Simulation summary

When Nb2V3Al (P6_3/mmc, No. 194) is calculated with DFT-r2SCAN, the density of states within about 0.4 eV of the Fermi energy is 1.034 states/eV per atom.
When BaAu3TlIn2 (Pm, No. 6) is calculated with DFT-PBEsol, the density of states within about 0.4 eV of the Fermi energy is 0.391 states/eV per atom, the maximum phonon frequency at Γ (simulation cell) is 148.1 cm⁻¹, the BaAu3In3–BaAu3Tl3 mixing energy (Pmmn endmembers as reference) is 2.287 meV atom⁻¹, the Poisson's ratio (Hill) is 0.352, the polycrystalline P-wave velocity is 2.895 km/s and the isotropic aggregate V_S is 1.384 km/s.
When the neutral silver vacancy (next to 10 Ag and 2 Cr) in CrAg8 (I4/mmm, No. 139) (supercell size: 27 atoms) is calculated with mBEEF, the density of states within about 0.4 eV of the Fermi energy is 0.280 states/eV per atom, the cell spin magnetic moment is 14.07 μB and the largest single-site spin moment (m_max) is 4.141 μB.
When Zr2PdAu (P4/mmm, No. 123) is calculated with DFT-r2SCAN, the density of states within about 0.4 eV of the Fermi energy is 0.966 states/eV per atom.
When manganese replacing zirconium in Hf3Zr3IrSb2 (P31m, No. 157) (substituted fraction x = 1/9) is calculated with DFT-PBEsol, the density of states within about 0.4 eV of the Fermi energy is 0.773 states/eV per atom, the spin polarization P close to the Fermi level is 4.13 %, the cell spin magnetic moment is 3.277 μB and the largest single-site spin moment (m_max) is 3.696 μB.
When CaIrAl4Si2 (P4/mmm, No. 123) is calculated with optB88-vdW, the density of states within about 0.4 eV of the Fermi energy is 0.218 states/eV per atom.
When ruthenium replacing cobalt (next to 6 Co, 3 Fe and 3 Ni) in FeCoNi3 (P3m1, No. 156) (x_Ru = 25%) is calculated with DFT-PBEsol, the density of states within about 0.4 eV of the Fermi energy is 1.238 states/eV per atom, the spin polarization P close to the Fermi level is -44.72 %, the cell spin magnetic moment is 20.93 μB and the largest single-site spin moment (m_max) is 2.434 μB.
When tungsten replacing niobium in Cu3Au-type NbIr3 (substituted fraction x = 1/8) is calculated with OFR2, the density of states within about 0.4 eV of the Fermi energy is 0.398 states/eV per atom.
When antimony replacing aluminum (site 1 of 2) in D022 TiAl3 (substituted fraction x = 1/27) is calculated with BEEF-vdW, the density of states within about 0.4 eV of the Fermi energy is 0.405 states/eV per atom.
When arsenic replacing germanium (5-fold site) in LaRuGe3 (I4mm, No. 107) (substituted fraction x = 1/15) is calculated with HLE17, the density of states within about 0.4 eV of the Fermi energy is 0.620 states/eV per atom.
When Ta2VFe3 (R-3m, No. 166) is calculated with DFT-r2SCAN (remark: doubtful), the density of states within about 0.4 eV of the Fermi energy is 0.813 states/eV per atom, the spin polarization P close to the Fermi level is 16.41 % and the largest single-site spin moment (m_max) is 2.310 μB.
We ran DFT (LDA) on a neutral copper-on-aluminum antisite defect in ZrCuAl (P31m, No. 157) (supercell size: 27 atoms) and found that its density of states within about 0.4 eV of the Fermi energy is 0.592 states/eV per atom.